First-principles data

formula & space group & theory & remark & result \\
\hline
Cs2NaLiSe2 & P-4m2 & r2SCAN & - & static ε$_r$ 10 \\
cubic TiCr$_3$N$_4$ & Pm-3m, No. 221 & HSE06 & not the ground state; doubtful: the cell and its end members may not have kept one structure & mixing energy relative to TiN and CrN in the Fm-3m structure -23.21 meV per atom \\